Calculated properties

c-HfO2 by MACE-MPA-0 (machine-learned potential) → relative total energy (P21/c phase taken as zero) 72.88 meV atom⁻¹
tetragonal WO3 (P4/ncc) by PBE (remark: doubtful: it includes the strain energy of another functional's geometry) → relative total energy (P21/c phase taken as zero) 2.09 meV atom⁻¹
rutile-type ZrO2 by WC → relative total energy (P21/c phase taken as zero) 84.07 meV atom⁻¹
zirconium selenide (ZrSe2) (P42/nmc) by GFN1-xTB (tight binding) → relative total energy (P21/c phase taken as zero) 78.64 meV atom⁻¹